Simulation summary

| formula | symmetry | case | method | remark | result |
|---|---|---|---|---|---|
| cubic GaMg$_{3}$ | Pm$\bar{3}$m | - | HSE | - | density of states within about 0.2 eV of the Fermi level 0.351 states/eV per atom; mean Fermi velocity 10.61 10⁵ m/s |
| tetragonal NiTiZr | P4/nmm | - | r²SCAN | - | lowest optical phonon at the zone centre (negative if imaginary) 66.09 cm⁻¹ |
| monoclinic InZnCuSe$_{3}$ | Cm | - | r²SCAN | - | calculated band gap 0.20 eV |
| TlZnRhI6 | P312 | - | r2SCAN-L | - | calculated smallest direct gap 1.330 eV |
| monoclinic Ti$_{4}$PAsBiSb | P2/m | - | HSE | - | density of states within about 0.2 eV of the Fermi level 0.413 states/eV per atom |
| monoclinic BiCuSrTe$_{3}$ | P2$_{1}$/m | - | GGA-PBEsol | doubtful | hole mass (harmonic mean over directions) 0.700 m_e |
| tetragonal AgSrSi$_{3}$ | I4mm | +2.4% biaxial strain in the (110) plane | GGA-PBEsol | - | density of states within about 0.2 eV of the Fermi level 0.233 states/eV per atom; energy relative to the unstrained cell 8.439 meV/atom; mean in-plane stress, positive in tension 2.896 GPa |
| rhombohedral ZnSnSe$_{2}$ | R3m | at 2 GPa | r2SCAN+D3(BJ) | - | volume 25.5 Å³ per atom |
| trigonal TiSiC$_{2}$ | P3m1 | at 3 GPa | HSE | - | calculated band gap 1.72 eV |
| tetragonal Mo$_{4}$Sr$_{2}$SiGe$_{3}$C$_{2}$ | I4mm | - | r²SCAN | - | volume 17.1 Å³ per atom |
| VCrPt4 | Pmmm | -1.5% uniaxial strain along [010] | GGA-PBEsol | - | lowest optical phonon at the zone centre (negative if imaginary) 75.71 cm⁻¹ |
| rhombohedral Bi$_{6}$Ag$_{3}$PtNi$_{2}$ | R$\bar{3}$ | +1% biaxial strain in the (0001) plane, other dimensions held | AM05 | - | density of states within about 0.4 eV of the Fermi level 0.420 states/eV per atom |